Calculated properties

According to GGA-PBEsol, K2SBr6 (Fm-3m) has a bulk modulus K of 16 GPa.
At the HSE06 level, TiVRuSn(110) surface (F-43m) (8.9 Å slab) shows a near-Fermi-level density of states (DOS, window half-width ≈ 0.2 eV) of 0.146 states/eV per atom, a spin polarization near the Fermi level of 97.71 % and a highest spin magnetic moment among all atomic sites of 2.705 μ_B.
At the GGA-PBEsol level, the (001) surface of B19 VPt (Pmma) (14.2 Å film) shows a near-Fermi-level density of states (DOS, window half-width ≈ 0.2 eV) of 1.149 states/eV per atom.
According to MS0, a neutral missing Si atom (v_Si) in SrPd2GaSi (P4/nmm) (supercell of 40 atoms) has a near-Fermi-level density of states (DOS, window half-width ≈ 0.4 eV) of 0.495 states/eV per atom.
At the vdW-DF-cx level, Sc2As(001) surface (P4/nmm) (22.3 Å slab) (remark: doubtful: it includes the strain energy of another functional's geometry) shows a surface formation energy of 1.27 J/m2.
At the GGA-PBEsol level, substitutional Au on the Zn site (Au_Zn) (next to 2 Sc, 2 Y and 10 Zn) in YScZn6 (P4/mmm) (1 out of 24) shows a near-Fermi-level density of states (DOS, window half-width ≈ 0.4 eV) of 0.281 states/eV per atom.
According to PET-OMat-S (machine-learned potential), Co4Cu3 (R-3m) has a second-order elastic constant C44 of 59.04 GPa, a polycrystalline Poisson's ratio ν (Hill average) of 0.313, a polycrystalline longitudinal sound velocity of 5.441 km/s, a vt (polycrystal) of 2.838 km/s and a Debye temperature (elastic) of 421.9 K.
At the optB88-vdW level, a neutral Zn-on-Se antisite (site 1 of 3) in Cd2Zn4S3Se3 (P3m1) (48-atom cell, from the pure elements) (remark: doubtful: it includes the strain energy of another functional's geometry) shows an E_form of 4.80 eV.
At the HSE06+D3(BJ) level, Al2S3 (Cmc21) shows a me* of 0.51 m_e.
According to r²SCAN, Yb3Ag2HgGe3 (Amm2) (remark: doubtful) has a near-Fermi-level density of states (DOS, window half-width ≈ 0.4 eV) of 4.436 states/eV per atom.
At the MS1 level, a film, in (10-10) orientation, of Sc3RuPt2 (film thickness ~12 Å, {211}-oriented with respect to the parent cubic axes, Pd in place of the outermost Pt) shows a work function of 3.31 eV.
According to SCAN+rVV10, Zr3PbO8 (I-42m) has a computed largest eigenvalue gap in the neighborhood of the Fermi level of 2.815 eV and a computed energy of the lowest unoccupied state relative to the highest occupied state of 2.815 eV.